Computed values

Compound & Space group & System & Functional & Remark & E − E(Cm order, 54% unlike pairs) [meV/atom] \\
\hline
In8P3Sb5 & Cm & Cm order with 42% unlike pairs & DFT-HSE06 & doubtful: it includes the strain energy of another functional's geometry & 4.604 \\